Computed values

## Br5 Fr2 P1 [No. 107]
PET-MAD-S 1.6 (machine-learned potential) results
E_f: -1.32 eV atom⁻¹

## C1 N1 Zr8 [No. 225]
HSE06 results
bulk modulus K: 137 GPa

## Co1 Fe2 Rh6 Zr3 [No. 12]
PBEsol results
remark: not the ground state
magnetic moment: 0.41 μB/atom

## Cu2 Ni1 Ta1 [No. 123]
PBEsol results
density of electronic states g(E) within roughly 0.2 eV on either side of the Fermi level: 0.680 states/eV per atom
⟨vF⟩: 3.227 10⁵ m/s
isotropically averaged Drude plasma energy: 4.880 eV
ωp (basal plane): 5.318 eV
intraband plasma frequency ωp (E ∥ c): 3.857 eV
product of resistivity and electron mean free path, averaged over directions: 9.412 10⁻¹⁶ Ω m²

## LaNiAl [C2/m]
HSE06 results
density of electronic states g(E) within roughly 0.2 eV on either side of the Fermi level: 0.393 states/eV per atom

## ordered W0.5Mo0.5S1.75Se0.25 [No. 156], (0001) in-plane biaxial strain of +1.5%
GFN1-xTB (tight binding) results
remark: doubtful: it relaxed to a cell whose proportions differ from the given one's by over 8%
energy relative to the unstrained structure: 5.021 meV per atom
average in-plane stress (tensile positive): 2.973 GPa

## BeSiP2 [I-42d]
PBEsol results
E_f: -0.39 eV atom⁻¹

## Ba1 Si2 [No. 191], -3% biaxial strain parallel to (11-20), zero out-of-plane strain
SevenNet-0 (machine-learned potential) results
lowest zone-center optical phonon frequency (negative if imaginary): -41.70 1/cm